DFT results

orthorhombic Nb$_2$WTiO$_8$ (Cmmm), (100) facet, film thickness 6.8 Å by r²SCAN+D3(BJ)-ATM => electron work function 4.02 eV
hexagonal VAl$_5$ (P6$_3$22), (10-10) facet, film thickness 12.6 Å by LDA => electron work function 4.00 eV
MgIrP (P21/c), (010) surface, 5.2 Å film by PBEsol => electron work function 4.51 eV
orthorhombic Ru$_2$PtAl$_3$ (Cmmm), (010) facet, film thickness 12.6 Å by HSE06 => electron work function 4.87 eV
trigonal InAuCuBi (P3m1), (11-20) facet, film thickness 6.5 Å by rev-vdW-DF2 => electron work function 4.62 eV
HfNiP (Pnma), (010) surface, 3.7 Å film by TM => electron work function 4.32 eV
orthorhombic Sc$_2$CuS (Cmcm), (001) facet, film thickness 11.2 Å by r²SCAN+D3(BJ)-ATM => electron work function 3.25 eV
cubic Mg$_2$AuAg (Fm-3m), (110) facet, film thickness 4.6 Å by HSE06 => electron work function 3.76 eV
monoclinic Ba$_3$TcO$_6$ (C2/m), (010) facet, film thickness 12.0 Å by PBEsol => electron work function 2.66 eV
CoPd3 (I4/mmm), (100) surface, 3.8 Å film by r2SCAN => electron work function 4.77 eV
rhombohedral V$_4$Pt (R-3m), (10-11) facet, film thickness 3.5 Å by TASK => electron work function 3.37 eV
monoclinic Rh$_2$CoSe$_6$ (C2/m), (110) facet, film thickness 14.3 Å by PBEsol => electron work function 5.28 eV
AuAg$_4$, (110) slab, approximately 9 Å thick, {210} in cubic notation, with copper replacing the outermost silver by r2SCAN => electron work function 4.35 eV
tetragonal Cu$_4$Al (I4/m), (100) facet, film thickness 8.6 Å by r2SCAN => electron work function 4.33 eV
Mn$_3$Fe$_2$Co, (010) slab, approximately 8 Å thick, indexed in the unit cell of the ordered structure by r2SCAN (remark: doubtful) => electron work function 4.74 eV
HgSnBi$_2$, (11-20) slab, roughly 9 Å in thickness, corresponding to a {110} face of the cubic parent by PBEsol => electron work function 4.37 eV
Co3Pd, (0001) film, about 8 Å thick, with Cu for the outermost Pd by HSE06 (remark: doubtful) => electron work function 4.47 eV
rhombohedral IrNi (R-3m), (10-10) facet, film thickness 3.8 Å by HSE06 => electron work function 4.60 eV
orthorhombic MgNi$_2$As (Cmcm), (010) facet, film thickness 14.4 Å by PBEsol => electron work function 3.71 eV
monoclinic TaNi$_5$ (C2/m), (100) facet, film thickness 3.8 Å by HSE06 => electron work function 4.53 eV
EuRu$_2$As$_2$, (101) slab, ~8 Å thick, outermost As replaced by Sb by HSE06 => electron work function 4.69 eV
orthorhombic Hf$_2$Ga$_2$Al (Fdd2), (100) facet, film thickness 9.3 Å by HSE03 => electron work function 4.02 eV
CaAuGa, (100) slab, approximately 8 Å thick, indexed in the unit cell of the ordered structure by r2SCAN => electron work function 2.89 eV
monoclinic Sc$_4$Te$_4$Se (C2/m), (110) facet, film thickness 11.3 Å by HSE06 => electron work function 3.68 eV